compound & symmetry & case & theory & remark & result \\
\hline
rhombohedral ordered Sc₀.₅Ga₀.₅N & R3̄m & neutral vacancy on the Sc sublattice (V_Sc), 28 atoms per supercell, pure elements as reference & BEEF-vdW & doubtful & ΔEf 8.05 eV \\
tetragonal WPt₃Cu₂ (110) surface & P4/mmm & 7.8 Å thick film & DFT-r2SCAN & - & mean NN distance 2.621 Å; separation of the film's two opposite outermost atomic planes 5.904 Å; min. internuclear distance 2.574 Å \\
MgZrNi2 & Amm2 & (010) surface, 6.7 Å film & DFT-PBEsol & - & surface energy σ 1.79 J/m² \\
cubic NiCuTe & F4̄3m & neutral interstitial Ni (Niᵢ), supercell of 24 atoms & BEEF-vdW & - & DOS within ~0.4 eV of EF 0.528 states/eV per atom \\
MgAg₂Cu & - & thin (110)-oriented layer, thickness ~11 Å, Cd replacing the outermost Ag atoms & DFT-HSE06 & doubtful & workfunction 4.21 eV \\
rhombohedral AgTlO₂ (112̄0) surface & R3̄m & 12.0 Å thick film & DFT-PBEsol & doubtful & workfunction 5.27 eV \\
tetragonal Ba₂Au₄AlGe₃ & P4̄m2 & - & DFT-PBEsol & - & DOS within ~0.4 eV of EF 0.444 states/eV per atom; Hill-averaged shear modulus GH 33.42 GPa; VRH-averaged elastic modulus E 87.69 GPa; C11 129.4 GPa; C12 37.23 GPa; C13 64.29 GPa \\
Ge2Si5C & P3m1 & neutral C-on-Si antisite (site 4 of 5), 32-atom cell, from the pure elements & DFT-PBEsol & - & ΔEf 1.16 eV \\